Task: estimate the ωB97M-V//r2SCAN+rVV10 with a CCSD(T) cluster correction result for the reaction O-H* + O-GeH3* → (O)2GeH2* + H2 (later ligand exchange; following O-H* + Ge2H6 → O-GeH3* + GeH4; the grafted Ge is bonded to one O of the surface; GeH3 = germyl) on amorphous SiO2 with 4.1 OH per nm² (1.45 nm² cell) (remark: not checked against measurements; may be largely strain; one patch of a glass that a learned potential made).
Answer: reaction energy including product desorption 0.51 eV, energy of reaction to the adsorbed products (desorption not included) 0.43 eV and energy needed to release the adsorbed product into the gas phase 0.08 eV

Q: What does PBEsol ΔSCF on r2SCAN+rVV10 geometries give for an N atom (in C6H16NSi; bonded to 2 C and Si) of reacted SiH3(NiPr2) (split into C6H16NSi (on Hf and O) and H (on Hf)) on pristine monoclinic HfO2(001) (surface coverage 0.95 nm⁻²) (remark: not checked against measurements; the surface is metastable, as it has a lower form; other products may be lower)?
A: The N 1s BE shift from the gas-phase SiH3(NiPr2) value for N with bonds to 2 C and Si is 0.12 eV.